1. Cu (space group Fm-3m), ordered alloy formed by replacing 1 out of every 16 Cu atoms with Te, Cu$_{15}$Te cell with Im-3m symmetry, no net charge: r2SCAN (remark: good to about 1 Å³) volume change per Te atom (from the pure host) 13.5 Å³